Calculated properties

Compound & Case & Functional & Remark & Result \\
\hline
amorphous SiO₂ with 4.1 OH/nm² & reaction O-H* + MoCl5 → O-MoCl4* + HCl at a full inhibitor layer of butyl(dimethylamino)dimethylsilane (bound by SiMe2(nBu)(NMe2) + H* → SiC6H15* + C2H7N; 2.1 per nm²), less one molecule per cell,, surface cell area 1.45 nm², p = 10 Pa & transition-state theory on rev-vdW-DF2//r2SCAN+rVV10 & not checked against measurements; one patch of a glass that a learned potential made; the slab has a lower form; with estimated vibrations & Arrhenius activation energy of the reaction from the adsorbed state at 400 °C 0.58 eV; common logarithm of the forward reaction rate coefficient (per second, from the adsorbed state) at 400 °C 7.2; log10 of the backward rate constant (s⁻¹) at 400 °C 6.5; k_B T² d ln k_des/dT for the gaseous product at 400 °C 0.23 eV; log10[k_des(product) (s⁻¹)] at 400 °C 12.6; log10 of the reaction probability at 400 °C -5.7 \\
amorphous TiO₂ with 4.1 OH/nm² & reaction O-H* + Ru(tmm)(CO)3 → O-Ru(CO)3(tmm·H)* (Ru(tmm)(CO)3 = tricarbonyl(trimethylenemethane)ruthenium) at a full inhibitor layer of (dimethylamino)trimethylsilane (bound by SiMe3(NMe2) + H* → SiC3H9* + C2H7N; 3.4 per nm²), less one molecule per cell,, surface cell area 1.46 nm², p = 10 Pa & transition-state theory on rev-vdW-DF2//r2SCAN+rVV10 & not checked against measurements; one patch of a glass that a learned potential made; with estimated vibrations & Arrhenius activation energy of the reaction from the adsorbed state at 250 °C 0.66 eV; common logarithm of the forward reaction rate coefficient (per second, from the adsorbed state) at 250 °C 4.9; log10 of the backward rate constant (s⁻¹) at 250 °C 4.2; log10(forward TOF / s⁻¹) at 250 °C, without the back reaction -4.5 \\
clean Cu(111) surface & reaction Ru(tmm)(CO)3 → Ru(CO)3* + tmm* (Ru(tmm)(CO)3 = tricarbonyl(trimethylenemethane)ruthenium) at a full inhibitor layer of 2,2,6,6-tetramethyl-3,5-heptanedione (enol) (bound by Hthd → C11H19O2* + ½ H2; 1.3 per nm²), surface cell area 1.48 nm², p = 10 Pa & transition-state theory on rev-vdW-DF2//r2SCAN+rVV10 & not checked against measurements; from a constrained structure, not a true saddle; the inhibitors move aside, over an unknown barrier; the top may be a constrained point on the way into the layer; with estimated vibrations & Arrhenius activation energy of the reaction from the adsorbed state at 250 °C 0.98 eV; common logarithm of the forward reaction rate coefficient (per second, from the adsorbed state) at 250 °C 3.6; log10 of the backward rate constant (s⁻¹) at 250 °C -1.8; log10 of the reaction probability at 250 °C -13.0 \\
amorphous Si3N4 with 4.3 NH2 and 4.3 NH per nm² & reaction [C5H9O2]* + Ru(EtCp)2 → EtCp* + [C5H9O2]Ru(EtCp) (Ru(EtCp)2 = bis(ethylcyclopentadienyl)ruthenium) at a full inhibitor layer of pivalic acid (bound by tBuCOOH + NH2* → C5H9O2* + NH3; 3.4 per nm²), 1.16 nm² cell, gas at 10 Pa & transition-state theory on r2SCAN+rVV10 & not checked against measurements; from a constrained structure, not a true saddle; its edge-sharing tetrahedra may be unusually reactive; one patch of a glass that a learned potential made; other bonds change too; the slab has a lower form; with estimated vibrations & Arrhenius activation energy of the reaction from the adsorbed state at 250 °C 9.32 eV; base-10 logarithm of the Arrhenius A factor for reaction from the adsorbed precursor state in s⁻¹ at 250 °C 12.9; common logarithm of the forward reaction rate coefficient (per second, from the adsorbed state) at 250 °C -76.8; log10 of the reaction probability at 250 °C -90.0 \\
clean W(110) surface & reaction MoCl5 → MoCl4* + Cl* at a full inhibitor layer of methanesulfonic acid (bound by MeSO3H → CH3SO3* + ½ H2; 6.1 per nm²), less one molecule per cell,, surface cell area 1.48 nm², p = 10 Pa & transition-state theory on r2SCAN+rVV10 & not checked against measurements; from a constrained structure, not a true saddle; the inhibitors move aside, over an unknown barrier; with estimated vibrations & Arrhenius activation energy of the reaction from the adsorbed state at 400 °C 2.20 eV; base-10 logarithm of the Arrhenius A factor for reaction from the adsorbed precursor state in s⁻¹ at 400 °C 13.2; common logarithm of the forward reaction rate coefficient (per second, from the adsorbed state) at 400 °C -3.3; log10 of the backward rate constant (s⁻¹) at 400 °C -1.8; log10(forward TOF / s⁻¹) at 400 °C, without the back reaction -3.3 \\
amorphous HfO2 with 6.7 OH per nm² & reaction O-H* + Hf(NMe2)4 → O-Hf(NMe2)3* + HNMe2 (Hf(NMe2)4 = tetrakis(dimethylamido)hafnium) at a full inhibitor layer of aniline (bound by aniline + OH* → C6H6N* + H2O; 4.2 per nm²), less one molecule per cell,, 1.19 nm² cell, gas at 10 Pa & transition-state theory on rev-vdW-DF2//r2SCAN+rVV10 & not checked against measurements; a surface atom is drawn up, over an unknown barrier; an unconfirmed saddle; one patch of a glass that a learned potential made; with estimated vibrations & Arrhenius activation energy of the reaction from the adsorbed state at 250 °C 1.13 eV; common logarithm of the forward reaction rate coefficient (per second, from the adsorbed state) at 250 °C -1.6; log10 of the backward rate constant (s⁻¹) at 250 °C 7.0; log10 of the reaction probability at 250 °C -14.6 \\
clean (100)-oriented TiN surface & reaction Ru(EtCp)2 → C14H17Ru* + H* (by C-H scission, on the surface's metal atoms; Ru(EtCp)2 = bis(ethylcyclopentadienyl)ruthenium) at a full inhibitor layer of butanethiol (bound by BuSH → C4H9S* + ½ H2; 5.6 per nm²), surface cell area 1.78 nm², p = 10 Pa & transition-state theory on rev-vdW-DF2//r2SCAN+rVV10 & not checked against measurements; from a constrained structure, not a true saddle; its electronic state is in doubt; the inhibitors move aside, over an unknown barrier; the reference layer relaxed to a lower form; with estimated vibrations & Arrhenius activation energy of the reaction from the adsorbed state at 250 °C 4.15 eV; common logarithm of the forward reaction rate coefficient (per second, from the adsorbed state) at 250 °C -26.5 \\
bare Ru(0001) & reaction [C4H7O]* + Hf(MeCp)2Me(OMe) → Me* + [C4H7O]Hf(MeCp)2(OMe)* (Hf(MeCp)2Me(OMe) = methoxo(methyl)bis(methylcyclopentadienyl)hafnium) at a full inhibitor layer of butanal (bound by butanal → C4H7O* + ½ H2; 3.8 per nm²), less one molecule per cell,, 1.57 nm² cell, gas at 10 Pa & transition-state theory on rev-vdW-DF2//r2SCAN+rVV10 & not checked against measurements; an unconfirmed saddle; with estimated vibrations & Arrhenius activation energy of the reaction from the adsorbed state at 250 °C 0.64 eV; common logarithm of the forward reaction rate coefficient (per second, from the adsorbed state) at 250 °C 4.3; log10 of the backward rate constant (s⁻¹) at 250 °C 0.9; log10(forward TOF / s⁻¹) at 250 °C, without the back reaction -2.6 \\
amorphous Al2O3 with 7.2 OH per nm² & reaction O-H* + HfCl4 → O-HfCl3* + HCl at a full inhibitor layer of ethanol (bound by EtOH + OH* → C2H5O* + H2O; 5.4 per nm²), less one molecule per cell,, 1.11 nm² cell, gas at 10 Pa & transition-state theory on HSE06-D3(BJ)//r2SCAN+rVV10 & not checked against measurements; one patch of a glass that a learned potential made; the slab has a lower form; with estimated vibrations & Arrhenius activation energy of the reaction from the adsorbed state at 250 °C 0.91 eV; common logarithm of the forward reaction rate coefficient (per second, from the adsorbed state) at 250 °C 4.3; log10 of the backward rate constant (s⁻¹) at 250 °C 12.3; log10 of the reaction probability at 250 °C 0.0 \\
clean Mo(110) surface & reaction NH3 → NH2* + H*, surface cell area 1.12 nm², p = 10 Pa & transition-state theory on optB88-vdW//r2SCAN+rVV10 & r2SCAN+rVV10 missed its lab check on sticking probabilities & Arrhenius activation energy of the reaction from the adsorbed state at 250 °C 0.64 eV; common logarithm of the forward reaction rate coefficient (per second, from the adsorbed state) at 250 °C 5.6; log10 of the backward rate constant (s⁻¹) at 250 °C -2.6; log10 of the reaction probability at 250 °C -0.3 \\